Crystal  Space group  Method  Bulk modulus [GPa]
Sr2LaCuNi2Te2O12  P21  r²SCAN+U  107